Calculated properties

r2SCAN+rVV10 gives bct Sn in I4/mmm a ρ of 7.33 g/cm3, a decomposition energy ΔE_d (compound minus competing phases) of 176 meV/atom, an E_coh of 3.24 eV per atom and a total DOS at the Fermi energy of 0.50 per eV per atom. Measurements on Sn (phase not stated) find a cohesive energy of 301 kJ/mol (atomization enthalpy at 0 K). Measurements on Sn (β (white), I41/amd) find a density of 7.31 g/cm³ (293 K). r2SCAN+rVV10 gives K₂PbTeCl₂ in I4/mmm a bulk elastic modulus of 28 GPa. an optimally tuned hybrid (PBE-based) gives VReN4H4 in Pmma a tuned SR EXX fraction of 10.1 % and a Wannier function spread (tuning orbital) of 3.97 Å². r2SCAN gives Y₂Mo₃O₁₂ in C2/c a bulk elastic modulus of 79 GPa. r2SCAN+U predicts that BaHfSe₃ in P6₃/mmc has a formation energy from the elements of -1.9 eV per atom. r2SCAN predicts that Li2MgGa4 in P63/mmc has a ρ of 4.61 g/cm3, a decomposition energy ΔE_d (compound minus competing phases) of 10 meV/atom, an E_coh of 2.60 eV per atom and a total DOS at the Fermi energy of 0.16 per eV per atom. HSE06 predicts that ZrSnTe₃ in R3̄ has a computed band-gap energy of 0.5 eV. r2SCAN+rVV10 gives CaPdO₃ in Cmcm a formation energy from the elements of -1.7 eV per atom. r2SCAN with independent particles and HSEsol's gap, where absorption reaches 1 per μm gives ordered Hg₀.₅Zn₀.₅As₂ in Pc (gap: own, wavelength: 1064, thickness: 500) an E(α = 1 μm⁻¹) of 1.35 eV. r2SCAN gives the (211) surface of Sc3HfTc2Al2 in Pn-3m (remark: perhaps lowered by a distortion) a surface energy per unit area of 2.0 J/m². r2SCAN, for the best-conducting or the mean polarisation gives NH₄Ga₄F₁₂ in P3m1 (wavelength: 633, thickness: 10) an energy of the lowest-lying plasmon mode for the most conducting or the mean polarization of 2.00 eV. r2SCAN predicts that CuSbTe₂ in P3m1 has an atomic volume of 29 Å3/atom. r2SCAN+rVV10 gives NaSc2ZrO2N2 in P63/mmc a formation energy from the elements of -2.6 eV per atom. r2SCAN gives K₆CaCl₈ in Fm3̄m an ion-clamped dielectric constant (r²SCAN) of 2.20. HSE06 predicts that NaLi2In3Se3S3 in P31m has a HSE06 minimum same-k energy spacing from the lowest conduction band to the next near the conduction band minimum (up to 5 eV) of 0.50 eV and a HSE06-calculated limited DOS effective mass of electrons of 1.62 m_e. HSE06 gives Tl2Sr2Pb2Mg3Ge4Se16 in I-42d a formation energy from the elements of -0.9 eV per atom.